{"compound": "thallium niobium selenide Tl5Nb4Se8", "space_group": "R3m, No. 160", "system": "(0001) facet", "method": "r2SCAN+rVV10", "surface energy [J/m²]": 0.27}
{"compound": "NbCuAu7In intermetallic", "space_group": "Cm, No. 8", "system": "(001) facet, alternative termination", "method": "r2SCAN meta-GGA", "surface energy [J/m²]": 1.01}
{"compound": "β-Mn-type Mo3Al2C(321) surface", "method": "r2SCAN meta-GGA", "surface energy [J/m²]": 2.36}
{"compound": "scandium cobalt silicide Sc2Co3Si5", "space_group": "C2/c, No. 15", "system": "(010) facet", "method": "r2SCAN meta-GGA", "surface energy [J/m²]": 1.67}